Simulation summary

WTe₂, 2D slab, -1.5% biaxial strain in its plane | SCAN | EA: 3.40 eV